With ωB97M-V//ωB97X-D3(BJ), we obtain for the gas-phase dissociation MoCl5(SMe2) → MoCl4(SMe2) + Cl (remark: not checked against measurements) a bond dissociation energy D_0 of 1.53 eV.
With r2SCAN meta-GGA, we obtain for an O atom (of a hydroxyl; neighbours Ga at 1.96 Å (which has 3 O), Ga at 2.17 Å (5 O), In at 2.22 Å (5 O); H at 1.002 Å; 1.0 Å from the defect) at an O vacancy holding two H (charge +2; as one H on metal and a hydroxyl; the missing O was bonded to 1 Ga and 2 Zn; nearest metals Ga at 1.8 Å, Zn at 2.5 Å, Zn at 2.8 Å, In at 3.1 Å and Ga at 3.7 Å) in low-density a-InGaZnO₄ (ρ = 4.75 g/cm³) (remark: such values missed their lab check; a learned potential made the glass) a ¹⁷O quadrupolar coupling constant C_Q of -3.78 MHz and a quadrupole asymmetry parameter η of 0.28.
With transition-state theory on r²SCAN+rVV10, we obtain for the reaction Ru(EtCp)2 → C14H17Ru* + H* (by C-H scission; Ru(EtCp)2 = bis(ethylcyclopentadienyl)ruthenium) on Mo (110), bare (1.12 nm² surface unit cell, gas-phase pressure of 10 Pa) (remark: this method missed its lab check on sticking probabilities; crowded by its periodic images; the adsorbed molecule has a nearly broken bond) a log10(r_net / s⁻¹) per site at 150 °C, competing reactions neglected of 4.2, a log10(r_net / s⁻¹) per site at 250 °C, competing reactions neglected of 4.1, a log10(r_net / s⁻¹) per site at 350 °C, competing reactions neglected of 4.1 and a log10(r_net / s⁻¹) per site at 450 °C, competing reactions neglected of 4.1.
Calculations on P21/c-phase ZrO₂ with 3.12% of the cation sites taken by Y and 1.56% of the anion sites taken by F (stress-free, Zr₃₁YO₆₃F SQS supercell, one configuration) with HSE06 on r²SCAN+rVV10 geometries (remark: not checked against measurements) yield an E − E_Pca2_1 of -59.7 meV per formula unit.
With r²SCAN + Boltzmann transport with a constant mean free path, we obtain for orthorhombic PdScSi [Pnma, no. 62] (crystal structure from r2SCAN, cell edges b, a, c in order of increasing length) (remark: this method missed its lab check; so anisotropic that a polycrystal's value can lie far from the mean) an apparent carrier concentration from the magnitude of the mean Hall coefficient at 295 K of 2.69 ×10²² cm⁻³ and a Hall mobility per nm of mean free path at 295 K of 1.27 cm2/V·s.
With r²SCAN+rVV10, we obtain for initially bare Cu(110), after adsorbing 11.2 Br per nm² (0.72 nm² cell) (remark: a rebuilt layer, which a real surface needn't reach) a number of broken back bonds per cell of 13.
With r2SCAN meta-GGA, we obtain for O vacancy with added N near the amorphous HfO₂/amorphous In₂O₃ interface (at a depth of 5.4 Å in amorphous HfO₂ from interface 1) (remark: one site in one model; a metastable level in HSE06; the defect moves or rebonds away from this site; includes a wider rearrangement of the stack; an unsure charge correction; the same calculation in HSE06 missed its lab check) an E(+4/+3) − EV, with EV of amorphous In₂O₃ of 0.76 eV.
With r²SCAN on r²SCAN+rVV10 geometries, we obtain for a Ga atom (bonded to 3 C, and to 3 Ru of the surface) of intact adsorbed GaEt3 on bare (0001)-oriented ruthenium surface (surface coverage 0.99 nm⁻²) (remark: at best metastable, as a reacted form is lower) a ground-state Bader charge of Ga of 1.02 e, a Ga Bader charge (core-hole state, incl. hole charge) of 1.11 e and a Bader electrons gained by the adsorbate upon core-hole creation (overestimates the charge transfer) of 0.77.
With ωB97M-V//ωB97X-D3(BJ), we obtain for the gas-phase dissociation MoO(acac)⁻ → MoO + acac⁻ (acac: acetylacetonato) (remark: not checked against measurements; spin-contaminated) an E_diss at 0 K of 3.36 eV.
With ωB97M-V/SMD//B3LYP-D4, we obtain for the fourth intermediate in the aqueous cleavage of the Si-N bond of Si(NH2)2F-NHSiH3 (a cluster model of silicon nitride) by HCl (3 further explicit waters, etchant at 1 mol/L, its parts already together, associative path; at this point: adduct) a Si–N(leaving group) Wiberg bond index of 0.45, a q_IAO(central Si) of 1.69 e and an IAO charge q(N) of the leaving atom of -0.92 e.
Calculations on a Ga atom (with a share of the trapped electrons; neighbours O at 1.92, 1.94 and 1.96 Å; nearest metal In at 2.74 Å; 1.7 Å from the defect) at an O vacancy holding one H (charge -1; as H on metal; the missing O was bonded to 1 In and 2 Ga; nearest metals Ga at 1.7 Å, In at 1.8 Å, Ga at 2.3 Å, Ga at 3.2 Å and Ga at 3.3 Å) in non-crystalline In–Ga–Zn oxide with [In]:[Ga]:[Zn] = 1:4:1 with r2SCAN meta-GGA (remark: not checked against measurements; a learned potential made the glass; metals trap two of the electrons, and in HSE06 such forms are almost never as stable as charge +1; without the cell's charged background, about 0.2 eV higher per unit of positive charge; with the core hole its sign may differ) yield an initial-state Ga 1s core-level binding energy shift relative to the Ga average in the defect-free film of 0.01 eV and a Ga 1s BE shift (initial state only, same atom, defective minus pristine) of -0.18 eV.
Calculations on *CH₂CCHCCH → *CH₂CCHCC + *H on the Al/Ni-terminated NiAl(110) facet with harmonic transition-state theory on rev-vdW-DF2 (remark: this method missed its lab check on barriers) yield a log10(kf/s⁻¹) at 200 °C of 4.5, a log10(kf/s⁻¹) at 300 °C of 6.0, a log10(kf/s⁻¹) at 400 °C of 7.1, a log10 of the reverse rate coefficient in s⁻¹ per surface site at 300 °C, for unit coverages of the reacting species of 6.6 and a log10 of the reaction probability per gas-surface collision at 300 °C of 0.0.
Calculations on an In atom (bonded to 6 O; 3.84 Å from the defect) at an O vacancy holding one H (charge -1; as H on metal; the missing O was bonded to 1 Ga and 2 Zn; nearest metals In at 1.6 Å, In at 1.8 Å, Zn at 1.9 Å, Zn at 3.5 Å and In at 3.6 Å) in non-crystalline In–Ga–Zn oxide with [In]:[Ga]:[Zn] = 5:1:3 with r2SCAN meta-GGA (remark: such values missed their lab check, which had only other elements; a learned potential made the glass; it may ionize in a larger cell; metals trap two of the electrons, and in HSE06 such forms are almost never as stable as charge +1) yield a ¹¹⁵In quadrupole coupling C_Q (eQV_zz/h) of -203 MHz and a quadrupole asymmetry parameter η of 0.42.
With r²SCAN+rVV10, we obtain for O₃ adsorbed on a-Si₂N₂O (1.7 NH₂ nm⁻², 3.4 OH nm⁻², 3.4 NH nm⁻²) (undissociated, 0.85 molecules/nm²) (remark: the gap nearly closes, so it's sensitive to the cell and method; one small patch, and a learned potential made the glass; the surface is metastable, as it has a lower form; at best metastable, as a reacted form is lower in r2SCAN+rVV10) an E_def(surface) of 0.03 eV, a deformation energy of the adsorbate of 0.02 eV, an adsorbate-slab interaction energy, excluding deformation energies of -0.59 eV, a nonlocal dispersion component of E_ads of -0.19 eV, an adsorption ΔZPE of 0.03 eV and a highest harmonic wavenumber of the adsorbate of 1154 1/cm.
With PBEsol (partly with r²SCAN force constants) + T-matrix and Boltzmann transport, we obtain for Si_As in cubic BAs ([defect] = 1×10²⁰ cm⁻³, q = -1, ignoring scattering from mobile carriers) (remark: the same calculation in r2SCAN missed its lab check on dopants that give free carriers) an average rate of phonon scattering by defects at 1.5 THz from bond-stiffness changes alone of 0.0029 ns⁻¹, an average rate of phonon scattering by defects at 2 THz from bond-stiffness changes alone of 0.011 ns⁻¹, an average rate of phonon scattering by defects at 3 THz from bond-stiffness changes alone of 0.096 ns⁻¹, an average rate of phonon scattering by defects at 4 THz from bond-stiffness changes alone of 1.3 ns⁻¹, an average rate of phonon scattering by defects at 6 THz from bond-stiffness changes alone of 2.8 ns⁻¹ and an average rate of phonon scattering by defects at 8 THz from bond-stiffness changes alone of 4.2 ns⁻¹.
Calculations on gaseous [(CuH)2]⁺ (doublet, rearranged, cation of: copper monohydride dimer) with ωB97X-D3(BJ) yield a per-atom Cu Hirshfeld charge of 0.61 e, a per-atom H Hirshfeld charge of -0.11 e, a per-atom Cu Hirshfeld spin population of 0.29 and a per-atom H Hirshfeld spin population of 0.20.
Calculations on Si–N bond cleavage in Si(NH₂)₃-NHBH₂ (a cluster model of SiBN) by OH⁻ in aqueous solution (3 additional explicit water molecules, 1 M etchant, associative mechanism) with LC-ωPBE-D3(BJ)/SMD//B3LYP-D4 (remark: this method missed its lab check; the change with temperature is unreliable; ωB97M-V's Si-N barriers are far below those from measured etch rates) yield a log10 of the reaction rate per bond in 1/s from the Eyring equation at 80 °C with 1 M etchant of -0.4.
Calculations on polar orthorhombic (Pca21) HfO2 with Ca on 3.12% of the cation sites and compensating vacancies on 1.56% of the O sites ((111) film at +1% biaxial strain, one quasi-random Hf31CaO63 cell, lowest unconstrained path found for polarization reversal in 32 formula units) with r2SCAN meta-GGA (remark: not checked against measurements) yield a ferroelectric switching barrier of 54.4 meV per formula unit.
With B3LYP-D4/C-PCM with no outer waters, we obtain for aqueous [MoO2(C6H7O7)(OH)] (distorted octahedral, singlet, ligand bound by 1 alcohol O and 2 carboxyl O, protonated at carboxyl O ×3; ligand, in any protonation state: citrate) a bond length from Mo to the ligand's alcohol O of 1.944 Å, a bond distance between the molybdenum centre and the carboxyl O donor atom of 2.406 Å, a bond length R(Mo–O_oxo) of 1.707 Å and a Mo–OH distance of 1.910 Å.
With HSE06 hybrid DFT, we obtain for In on Hf's site in monoclinic HfO2 [P21/c] (charge +1, spin 1, about C1 symmetry, nucleus: O with 3 Hf at 2.10 to 2.15 Å and 1 O at 2.32 Å, 5.04 Å from the atom with the most spin) (remark: a lower, rearranged state exists) a PAW-sphere p spin population of the atom of 0.283 electrons.
Calculations on F solutes at the symmetric Σ11 (113)[1-10] tilt boundary in fcc Rh (sitting substitutionally on Rh positions, solute excess counted as 8.35 solute atoms per nm²) with r2SCAN meta-GGA (remark: the solute changed the boundary's structure) yield a closest F-Rh approach of 2.10 Å, a Bader-analysis charge state of the fluorine solute (negative = electrons gained) of -0.67 e and an expansion normal to the boundary relative to the clean boundary of -0.27 Å.
With rev-vdW-DF2 on r²SCAN+rVV10 geometries, we obtain for single Ag atom on S-deficient freestanding monolayer 1H-MoS₂, two neighbouring S atoms removed from the top surface (remark: the same calculation in r2SCAN+rVV10 missed its lab check) a binding energy at the most stable site, relative to the free atom (positive = bound) of 2.35 eV, a transition-state energy relative to the isolated atom, for passage through the sheet of 2.84 eV, a lowest-energy-site energy with respect to an adatom on the pristine monolayer of -1.64 eV and a saddle-point energy for permeation through the sheet, relative to an adatom on the pristine sheet of 3.55 eV.
With PBE0-D3(BJ)//ωB97X-D3(BJ), we obtain for the gas-phase dissociative electron attachment e⁻ + Cu(acac) → Cu + acac⁻ (acac: acetylacetonato) (remark: not checked against measurements) an Eth (thermochemical, 0 K) of 0.55 eV.
Calculations on cleavage along a (111) plane doped with Os at Al sites in cubic Al [Fm-3m, no. 225] (3.63 Os atoms/nm² (1 per 4 primitive surface cells), charge-neutral supercell, cleaved between atomic layers 2.30 Å apart) with RPBE on rescaled r²SCAN geometries (remark: not checked against measurements) yield a change in work of separation per Os solute atom vs. the undoped crystal, without surface relaxation of 0.80 eV, a maximum traction under rigid separation (estimated at the r2SCAN peak-traction opening) of 14.5 GPa and an estimated change in peak cohesive stress (σ_max − σ_max,pure)/σ_max,pure at the r2SCAN peak-traction opening of 33.7 %.
With r²SCAN+rVV10, we obtain for the reaction O-H* + MoF6 → O-MoF5* + HF on a-WO₃ surface (4.1 OH nm⁻²) representing the native oxide of tungsten (supercell area of 1.46 nm²) (remark: one patch of a glass that a learned potential made) an atoms-in-molecules (AIM) charge of the reacting O atom at the transition state of -1.16 e, an atoms-in-molecules (AIM) charge of the reacting H atom at the transition state of 0.70 e, an atoms-in-molecules (AIM) charge of the reacting Mo atom at the transition state of 3.16 e and an atoms-in-molecules (AIM) charge of the reacting F atom at the transition state of -0.69 e.
With CCSD(T)//ωB97X-D3(BJ), we obtain for cleavage of the SeO–F bond in gas-phase SeOF (remark: not checked against measurements) a bond dissociation energy D_0 of 3.41 eV.
Calculations on one impact of a neutral 5 eV Ar atom on graphite(0001) (incident at 60° from the normal, on a line that passes 1.42 Å from C at the top and 1.17 Å from C at the top, slab at 0 K, depths below the host's highest atom, negative above it) with r²SCAN molecular dynamics (remark: one trajectory, not a mean) yield a projectile depth at 1.3 fs of -3.42 Å, a projectile depth at 15.6 fs of -3.06 Å, a projectile depth at 28.6 fs of -2.76 Å, a projectile depth at 41.6 fs of -2.49 Å, a projectile depth at 57.2 fs of -2.29 Å and a projectile depth at 65 fs of -2.25 Å.
Calculations on InMe2(OiPr) adsorbed on α-cristobalite SiO2(101) with 4.9 single silanols per nm² (coverage 0.61 per nm², reacted: InC5H14O (with H from the surface, on O)) with r²SCAN+rVV10 (remark: this method missed its lab check; counts from the monomer, though the vapour can be largely dimers; other products may be lower) yield a reactive adsorption energy from the gas (negative if exothermic) of -1.97 eV.
Calculations on an ordinary bond between two Si atoms close to where nitrided SiO₂ meets the (001) face of silicon (1.2 Å into the Si from interface 1, total charge 0, reaction: Si-Si + H2O → Si-OH + H-Si) with r²SCAN+rVV10 + transition-state theory with a kT/h prefactor (remark: one path at one site in one model; not checked against measurements) yield a decadic logarithm of the forward rate constant in 1/s, corrected for zero-point energy, at 125 °C of -10.3, a decadic logarithm of the forward rate constant in 1/s, corrected for zero-point energy, at 400 °C of -0.6, a log10(k_reverse [s⁻¹]) at 125 °C, incl. ZPE of -4.5 and a log10(k_reverse [s⁻¹]) at 400 °C, incl. ZPE of 2.8.
Calculations on the etch step (*Si)2(*SiF)SiF → the surface without it + SiF2(g) (SiF2 leaving, with its neighbour's F; once the site has reacted with 1 F2) on clean silicon (100) surface with buckled Si-Si dimers and p(2×2) periodicity (cell area 1.18 nm²) with r²SCAN+rVV10 (remark: it's only for a move to another site; its electronic state is in doubt; the saddle may be that of another motion) yield a ΔE_ZPE for the activation barrier of -0.11 eV.
With ωB97M-V//ωB97X-D3(BJ), we obtain for the process ZrF(NH₂)(g) + e⁻ → Zr(NH₂)(g) + F⁺(g) + 2e⁻ (remark: not checked against measurements; a ground state's spin is unsure) an Eth (thermochemical, 0 K) of 24.02 eV.
Calculations on substitutional N on the O site in amorphous In-Ga-O (In:Ga = 1:2) (mean over 3 sites with 4 Ga around the defect's anion, Fermi level at the conduction band minimum, against ½N2 and ½O2) with HSE06 hybrid DFT (remark: a learned potential made the glass; not checked against measurements, and a related check on crystals missed) yield a defect formation energy E^f[X^q] for q = -1 of 3.71 eV.